Computed values

We ran hybrid DFT (HSE06) on substitutional fluorine on the nitrogen site (F_N) in wurtzite gallium nitride (space group P6₃mc) (charge +1, spin 1/2, about Cs symmetry, nucleus: Ga with 3 N at 1.90 to 1.91 Å and 1 F at 2.07 Å, 3.44 Å from the atom with the most spin, mean of 2 alike) (remark: this charge is never the stable one) and found that its quadrupole coupling eQVzz/h of ⁶⁹Ga is 75.6 MHz, its field-gradient asymmetry η is 0.05, its net spin on the atom (in its Voronoi cell) is 0.037 electrons, its net s spin on the atom (in its PAW sphere) is 0.003 electrons, its net p spin on the atom (in its PAW sphere) is 0.013 electrons and its net d spin on the atom (in its PAW sphere) is 0.002 electrons.

We ran DD-PBE0 on HSE06 geometries on hydrogen in an interstitial position next to a zinc vacancy defect (Hᵢ–Vac_Zn) in IGZO (space group P2/m) (Ga and Zn ordered in rows, charge 0, spin 1/2, about C1 symmetry, nucleus: Ga with 4 O at 1.82 to 1.88 Å, 2.69 Å from the atom with the most spin) (remark: this charge is never the stable one; the sign means little, as η is near 1) and found that its quadrupole coupling eQVzz/h of ⁶⁹Ga is -13.3 MHz.

When a vacancy of Ga in β-Ga2O3 (space group C2/m) (charge +2, spin 3/2, on the Ga site with 4 O at a mean 1.84 Å, about C1 symmetry, nucleus: Ga with 6 O at 1.90 to 2.11 Å, 1.98 Å from the atom with the most spin) is calculated with DD-PBE0 on HSE06 geometries (remark: a lower, rearranged state exists; the state is in doubt; the ground state is unsure), the quadrupole coupling eQVzz/h of ⁶⁹Ga is 17.9 MHz and the net spin on the atom (in its Voronoi cell) is -0.007 electrons.